With HSE06, we obtain for InAl₂BSb₄ (space group Amm2) (remark: doubtful: it includes the strain energy of another functional's geometry) a formation energy of 0.06 eV/atom.

With SCAN, we obtain for Ta2SiB (space group P63/mmc) a formation energy of -0.50 eV/atom.

Calculations on Ni2In2Ge (space group P-3m1) with r2SCAN yield a formation energy of -0.16 eV/atom.

Calculations on ordered MgSiP₀.₅Sb₁.₅ (space group C2) with SevenNet-l3i5 (machine-learned potential) yield a formation energy of -0.11 eV/atom.

With HSE06, we obtain for MgCu₂SiS₂Se₂ (space group Fmm2) a formation energy of -0.77 eV/atom.

With HSE06, we obtain for MgIn₂P₂ (space group R3̄m) (remark: doubtful: it includes the strain energy of another functional's geometry) a formation energy of -0.35 eV/atom.

With r²SCAN-L, we obtain for ordered BeSe₀.₇₅S₀.₂₅ (space group Amm2) a formation energy of -0.89 eV/atom.

With PBEsol, we obtain for Cs₂SnCl₃Br (space group I4mm) a formation energy of -1.62 eV/atom.